DFT results

15R-ZnS by rVV10 => energy per atom referenced to the P3m1 structure 0.93 meV atom⁻¹